DFT results

Al4Pt (I4/mmm) by PET-OMAD-S (machine-learned potential) -> bulk modulus 101 GPa
Be6CdS7 (R3m) by r²SCAN -> lowest optical-branch frequency at the BZ center (negative for an imaginary mode) 44.42 cm^-1, average high-frequency dielectric constant 5.104, polarization-averaged long-wavelength refractive index 2.259, double refraction (ne − no) 0.055
cadmium germanium nitride (I-4m2) by HSE06 -> volume 20.7 Å³ per atom
Ge3As4 (I-43d), fixed Zr3As4 cell by r²SCAN -> mean density of states in a window of roughly ±0.4 eV centred on EF 0.305 states/eV per atom